Computed values

Calculations on triclinic W₂Bi₃AsO₁₂ (P1, triclinic) with r2SCAN meta-GGA yield a density of 8.37 g/cm³, an energy above competing phases of 15 meV/atom and a cohesive energy of 5.12 eV/atom.
With r2SCAN meta-GGA, we obtain for orthorhombic Zn₅Ni₅Sr₂ (Pmmm, orthorhombic) a density of 6.99 g/cm³, an energy above competing phases of 34 meV/atom, a cohesive energy of 3.03 eV/atom and a states at Fermi level of 0.44 per eV per atom.
Calculations on cubic Er₄Sb₃ (I4̄3d, cubic) with r²SCAN+rVV10 yield a density of 9.27 g/cm³, an energy above competing phases of 47 meV/atom and a states at Fermi level of 0.87 per eV per atom.
With r2SCAN meta-GGA, we obtain for Ba4Ag3Mn2O4S4 (Ibam) a density of 5.93 g/cm³, an energy above competing phases of 91 meV/atom, a cohesive energy of 4.55 eV/atom and a states at Fermi level of 0.04 per eV per atom.
With r2SCAN meta-GGA, we obtain for rhombohedral CrMn₃Se₆ (R3̄, rhombohedral) a density of 5.40 g/cm³, an energy above competing phases of 30 meV/atom, a cohesive energy of 3.61 eV/atom and a states at Fermi level of 0.35 per eV per atom.
With r²SCAN+rVV10, we obtain for orthorhombic NbCdO₃Cl (Pnma, orthorhombic) a density of 4.88 g/cm³, an energy above competing phases of 85 meV/atom and a cohesive energy of 5.25 eV/atom.
With r²SCAN+rVV10, we obtain for monoclinic Fe₅B₂ (C2/c, monoclinic) a density of 7.37 g/cm³, an energy above competing phases of 67 meV/atom, a cohesive energy of 5.47 eV/atom and a states at Fermi level of 0.47 per eV per atom.
Calculations on monoclinic Rb₂Cs₄O (P2₁/m, monoclinic) with r2SCAN meta-GGA yield a density of 1.89 g/cm³, an energy above competing phases of 32 meV/atom, a cohesive energy of 1.49 eV/atom and a states at Fermi level of 0.56 per eV per atom.
Calculations on rhombohedral Ba₄O₃ (R3̄m, rhombohedral) with r²SCAN+rVV10 yield a density of 5.49 g/cm³, an energy above competing phases of 45 meV/atom, a cohesive energy of 4.86 eV/atom and a states at Fermi level of 0.40 per eV per atom.
Calculations on tetragonal Al₃MgNa (I4̄m2, tetragonal) with r2SCAN meta-GGA yield a density of 1.91 g/cm³, an energy above competing phases of 81 meV/atom, a cohesive energy of 2.65 eV/atom and a states at Fermi level of 0.30 per eV per atom.
With r²SCAN+rVV10, we obtain for orthorhombic Tl₂P₂S₆ (Immm, orthorhombic) a density of 4.54 g/cm³, an energy above competing phases of -44 meV/atom and a cohesive energy of 3.44 eV/atom.
Calculations on rhombohedral Cr₇Mo (R3̄m, rhombohedral) with r2SCAN meta-GGA yield a density of 7.16 g/cm³, an energy above competing phases of 57 meV/atom, a cohesive energy of 3.70 eV/atom and a states at Fermi level of 0.15 per eV per atom.
Calculations on orthorhombic MgCaGeO₄ (Pnma, orthorhombic) with r2SCAN meta-GGA yield a density of 3.73 g/cm³, an energy above competing phases of 2 meV/atom and a cohesive energy of 5.39 eV/atom.
With r²SCAN+U, we obtain for In2V2O7 (Fd-3m) a density of 6.18 g/cm³ and an energy above competing phases of 69 meV/atom.
With r2SCAN meta-GGA, we obtain for orthorhombic Al₂Ru₃Sc (Cmmm, orthorhombic) a density of 7.79 g/cm³, an energy above competing phases of 10 meV/atom, a cohesive energy of 5.67 eV/atom and a states at Fermi level of 0.82 per eV per atom.
Calculations on cubic TaCu₃Te₄ (P4̄3m, cubic) with r2SCAN meta-GGA yield a density of 6.91 g/cm³, an energy above competing phases of -91 meV/atom and a cohesive energy of 3.92 eV/atom.
With r²SCAN+rVV10, we obtain for cubic BeCd₃Te₄ (P4̄3m, cubic) a density of 5.71 g/cm³, an energy above competing phases of 30 meV/atom and a cohesive energy of 2.71 eV/atom.
With r2SCAN meta-GGA, we obtain for tetragonal Al₄CoFe₃ (I4/mmm, tetragonal) a density of 5.69 g/cm³, an energy above competing phases of 56 meV/atom, a cohesive energy of 4.40 eV/atom and a states at Fermi level of 0.40 per eV per atom.
When BePo (F-43m) is measured, the density is 7.3 g/cm³ (sphalerite). With r²SCAN+rVV10, we obtain for zinc-blende BePo a density of 7.22 g/cm³, an energy above competing phases of -111 meV/atom and a cohesive energy of 3.28 eV/atom.
In experiments on MgB12 (phase not stated), the density is 2.44 g/cm³ (pycnometry). Calculations on cubic MgB₁₂ (Fm3̄m, cubic) with r2SCAN meta-GGA yield a density of 2.50 g/cm³, an energy above competing phases of 90 meV/atom and a cohesive energy of 5.86 eV/atom.
With r²SCAN+rVV10, we obtain for orthorhombic Sc₄As₃S (Cmmm, orthorhombic) a density of 4.62 g/cm³, an energy above competing phases of 3 meV/atom, a cohesive energy of 5.41 eV/atom and a states at Fermi level of 0.23 per eV per atom.
Calculations on orthorhombic In₂RhGd (Cmcm, orthorhombic) with r2SCAN meta-GGA yield a density of 9.30 g/cm³, an energy above competing phases of -19 meV/atom, a cohesive energy of 4.27 eV/atom and a states at Fermi level of 0.49 per eV per atom.
In the lab, Al2Ca3O6 (cubic, Pa-3) shows a density of 3 g/cm³ (theoretical density). With r²SCAN+rVV10, we obtain for rhombohedral Al₂Ca₃O₆ (R3̄, rhombohedral) a density of 3.00 g/cm³, an energy above competing phases of 91 meV/atom and a cohesive energy of 6.10 eV/atom.
Calculations on KSmB12 (Fm-3m) with DFT (PBEsol) yield a density of 3.72 g/cm³, an energy above competing phases of -45 meV/atom and a states at Fermi level of 0.07 per eV per atom.